Simulation summary

Formula  System  Theory  Remark  Breaking Mo-O bond distance at the TS [Å]  TS O···H distance (bond formation) [Å]  ν_imag of the transition state (magnitude, slab frozen) [cm-1]  net charge on the adsorbate at the saddle point (Bader partitioning) [e]  ZPE correction to the forward barrier [eV]
Mo(OH)* + H* → Mo* + H₂O* on the silicon-terminated (110) surface of Mo₃Si  -  rev-vdW-DF2  the saddle is only one stage's, and another may be higher; DFT didn't follow the whole path  2.10  1.37  1179  0.04  -0.04
reaction MoO2(acac)2* + H* → MoO2(acac)* + Hacac* on Mo(110) precovered with 9.1 H per nm²  1.75 nm² cell, Hacac: acetylacetone (enol), acac: acetylacetonate  rev-vdW-DF2  the barrier may be too high, as the path starts above the reactants' lowest state; the barrier may be too low, as DFT didn't follow the whole path; a lower path may have been missed; DFT didn't follow the whole path  2.27  2.62  73  -3.36  0.01